Formula	Symmetry	Functional	Result
tetragonal Ti4Ni4Ge7	No. 139	r²SCAN	mean Bader charge on titanium atoms 1.29 e; mean Bader charge on nickel atoms -0.29 e; mean Bader charge on germanium atoms -0.57 e
rhombohedral SrCaSe2	No. 166	r²SCAN+rVV10	mean Bader charge on strontium atoms 1.49 e; mean Bader charge on calcium atoms 1.51 e; mean Bader charge on selenium atoms -1.50 e